| crystal | symmetry | case | theory | remark | diffusion barrier at -2% equibiaxial strain in the (001) plane [eV] |
|---|---|---|---|---|---|
| beta-Ga2O3 | C2/m | Cu migration by the interstitial mechanism, path: the lowest for long-range travel along one line, charge +2 | r²SCAN | a rival form or path lies close; the supercell may bias an open shell's anisotropy; it may have changed its form; not checked against measurements | 0.535 |
| monoclinic ZrO2 | P21/c | Si migration by the vacancy mechanism, path: the lowest for long-range travel within one plane, on Zr's site, paired with a vacancy of Zr, charge -4 | r²SCAN | a rival form or path lies close; it may have changed its form; not checked against measurements | 4.176 |